ωB97M-V//PBE0-D3(BJ) in PySCF run on gas-phase reaction CoF2 + H2 → CoHF + HF (remark: not checked against measurements; the saddle lies below the separated products; oxidative addition wasn't searched) finished: enthalpy of activation at 298 K (one step, relative to separated reactants) = 88.6 kJ/mol
transition-state theory on rev-vdW-DF2//r²SCAN+rVV10 run on amorphous SiO₂ surface bearing 4.1 OH groups per nm², reaction C6H4N3* + H* → benzotriazole at a full inhibitor layer of benzotriazole (bound by benzotriazole + OH* → C6H4N3* + H2O; 2.1 per nm²), in-plane cell area 1.45 nm² (remark: r2SCAN+rVV10 missed its lab check on layers' densities and losses; one patch of a glass that a learned potential made; the saddle covers only part of the step; the slab has a lower form) finished: forward activation energy from the Arrhenius equation at 250 °C = 1.67 eV, log10(kf/s⁻¹) at 250 °C = -3.2
rev-vdW-DF2 run on cyclo[CH(SiI)CHCHCHCH] ring adsorbed on the Si-terminated TiSi₂(111) surface (C54 structure) (remark: some starts fell apart, so it may be short-lived) finished: minimum Si(ads)-Si(surf) bond distance = 2.49 Å, shortest Si-Ti distance (adsorbate Si, surface Ti) = 2.50 Å, internal I-Si bond length of the adsorbate = 2.58 Å, internal Si-C bond length of the adsorbate = 1.99 Å, d_max(C-C) within the adsorbate = 1.48 Å
harmonic transition-state theory on RPBE//rev-vdW-DF2 run on splitting of chemisorbed HCl into chlorine and hydrogen adatoms on Rh(111) pre-covered by chlorine at 7.0 atoms/nm², slab cell with a surface area of 1.01 nm² finished: log10(kf/s⁻¹) at 200 °C = 4.2, log10(kf/s⁻¹) at 300 °C = 5.6, log10(kf/s⁻¹) at 400 °C = 6.6, log10 of the backward rate constant in site⁻¹ s⁻¹ at 300 °C and unit coverages = 9.2
r²SCAN+rVV10 run on La-doped tetragonal (P42/nmc) Hf₀.₅Zr₀.₅O₂ with La on 6.25% of cation sites and compensating vacancies on 1.56% of O sites, epitaxially strained to the (001) plane of the polar phase at -3% biaxial strain, in its own lowest-energy orientation, single Hf₁₅Zr₁₅La₂O₆₃ SQS (remark: not checked against measurements; the tetragonal cell is distorted, and is tetragonal only on average) finished: calculated band gap Eg (counting any defect levels) = 4.5 eV
RPBE//r²SCAN+rVV10 run on NH₂/NH-terminated β-Si₃N₄(0001) (6.0 NH₂ nm⁻², 6.0 NH nm⁻²), reaction Hf-N-H* + BCl3 → Hf-N-BCl2* + HCl (next cycle's ligand exchange; following N-H* + HfCl4 → N-HfCl3* + HCl and then N-HfCl3* + NH3 → N-HfCl2(NH2)* + HCl and then N-HfCl2(NH2)* + NH3 → N-HfCl(NH2)2* + HCl and then N-HfCl(NH2)2* + NH3 → N-Hf(NH2)3* + HCl; the grafted Hf is bonded to one N and two NH2 of the surface), in-plane supercell area 1.50 nm² (remark: r2SCAN+rVV10 missed its lab check on barriers) finished: forward barrier from an intermediate state = 0.79 eV, apparent barrier referenced to separated reactants = -0.72 eV, reverse reaction barrier measured from an intermediate = 1.25 eV, energetic span of the reaction path, desorption included (largest rise from any state to a later one) = 0.89 eV
r²SCAN+rVV10 run on wurtzite ZnO alloyed with Mg at 50% of cation sites, where Mg-containing and Mg-free basal cation planes alternate, monodomain state, Zn₂₄Mg₂₄O₄₈ cell at its equilibrium lattice parameters finished: e33 (clamped-ion) = -0.36 C/m2, relaxed-ion minus clamped-ion piezoelectric constant e33 = 1.92 C/m2, clamped-ion C33 = 282 GPa
r²SCAN+rVV10 run on Pca2_1 Hf₀.₅Zr₀.₅O₂ (111) slab in vacuum (5 cation layers), polar axis c, Hf and Zr in alternate planes, at -3% biaxial strain, with 1 × (OH⁻ added on the positive face and H⁺ added on the negative face) per 43 Å² cell (remark: not checked against measurements) finished: average M–(μ_2-OH) bond length at the P− surface = 2.20 Å, mean q_Bader of OH bound to 2 cations (P− surface) = -0.70 e